Simulation summary

AlAs3Ga2(10-10) in P31m (t_film = 18.0 Å) was studied in HSE06, where its E_vac − E_VBM equals 5.43 eV.

Within rVV10, a sheet of Y2CI2 in R-3m (2 layers) is found to have an E_vac − E_VBM of 5.22 eV.

A thin film exposing the (110) face of I2Pb3S2 (slab thickness of about 12 Å, indexed in the ordered cell, Pb atoms nearest the surface replaced with Sn) was studied in r2SCAN, where its E_vac − E_VBM equals 5.79 eV.

KRhSe2(10-10) in P-3m1 (t_film = 6.6 Å) was studied in PBEsol, where its E_vac − E_VBM equals 4.39 eV.

CuS2Y(001) in P2_12_12_1 (t_film = 18.5 Å) was studied in PBEsol, where its E_vac − E_VBM equals 5.49 eV.

indium sulfide(110) in Imm2 (t_film = 11.2 Å) was studied in PBEsol+D3(BJ), where its E_vac − E_VBM equals 6.50 eV.

Within TASK, Al2Cs2P2S(010) in C2/m (t_film = 9.9 Å) is found to have an E_vac − E_VBM of 3.56 eV.

The (010) surface of Sn2BiSbSe5 in Cm (11.7 Å film) was studied in HSE06, where its E_vac − E_VBM equals 4.88 eV.

Cd3STe2(11-20) in P3m1 (t_film = 11.1 Å) was studied in PBEsol, where its E_vac − E_VBM equals 5.39 eV.

The (010) surface of Cd4ZnSeTe4 in Cm (4.5 Å film) was studied in PBEsol, where its E_vac − E_VBM equals 5.44 eV.

NaRhSe2(11-20) in R-3m (t_film = 7.6 Å) was studied in PBEsol, where its E_vac − E_VBM equals 4.29 eV.

F8Fe2Mn(110) in I-42m (t_film = 10.0 Å) was studied in HSE06 (remark: not the ground state), where its E_vac − E_VBM equals 8.74 eV.

As measured, In2O3 (Ia-3) has an ionisation energy of 8.15 eV. indium oxide(11-20) in R-3 (t_film = 11.1 Å) was studied in r2SCAN+D3(BJ)-ATM, where its E_vac − E_VBM equals 6.94 eV.

Within HSE06, a (100) film of RbIn4I5 (about 11 Å thick ({310} on the underlying cubic axes), with Au for the outermost In) is found to have an E_vac − E_VBM of 5.20 eV.

Within HSEsol, an isolated sheet of HfSSe3Ti is found to have an E_vac − E_VBM of 5.95 eV.

Se3Ta2(110) in P2_1/m (t_film = 8.9 Å) was studied in LDA, where its E_vac − E_VBM equals 3.91 eV.

Within TASK, CsPrS2(11-20) in R-3m (t_film = 4.2 Å) is found to have an E_vac − E_VBM of 3.23 eV.

Within HSEsol, Hg2S4Si(101) in I-42m (t_film = 15.1 Å) is found to have an E_vac − E_VBM of 6.87 eV.

Within LDA, the (100) surface of InGaNSb in Pmn21 (7.6 Å film) is found to have an E_vac − E_VBM of 5.07 eV.

Within r2SCAN+SOC, the (10-10) surface of Rb2NaIrBr6 in P-3m1 (6.4 Å film) is found to have an E_vac − E_VBM of 4.88 eV.

Within PBEsol, HZO(010) in Pc (t_film = 5.0 Å) is found to have an E_vac − E_VBM of 7.25 eV.

Within TASK, an isolated sheet of GeSbTe in Pnna (1L) is found to have an E_vac − E_VBM of 5.19 eV.

germanium ditelluride(001) in C2/c (t_film = 20.1 Å) was studied in MS-B86bl, where its E_vac − E_VBM equals 5.26 eV.

An isolated sheet of Sb6Se2Te7 in Cm (2-layer) was studied in HSEsol (remark: doubtful), where its E_vac − E_VBM equals 4.96 eV.

Within PBEsol+D3(BJ), Br6PbRbTl(11-20) in P312 (t_film = 11.3 Å) is found to have an E_vac − E_VBM of 6.54 eV.

Within r2SCAN, CuHgIS(010) in Pna2_1 (t_film = 8.3 Å) is found to have an E_vac − E_VBM of 5.39 eV.

Within rev-vdW-DF2, an isolated sheet of titanium dibromide in C2/m (4-layer) is found to have an E_vac − E_VBM of 4.49 eV.

The (100) surface of AgInGeO4 in I-4 (13.5 Å film) was studied in SOGGA, where its E_vac − E_VBM equals 7.00 eV.

Within HSE06, a neutral sulfur-site vacancy in a sheet of Ga2STe (48 atoms/cell) (remark: doubtful) is found to have an E_vac − E_VBM of 5.19 eV.

Within TM, CdInSSb(11-20) in R3m (t_film = 6.6 Å) is found to have an E_vac − E_VBM of 5.15 eV.

barium holmium tantalate(100) in I4/m (t_film = 5.9 Å) was studied in HSE06, where its E_vac − E_VBM equals 5.65 eV.

Within PBEsol+D3(BJ), AlInTe3(010) in Cc (t_film = 12.9 Å) is found to have an E_vac − E_VBM of 4.85 eV.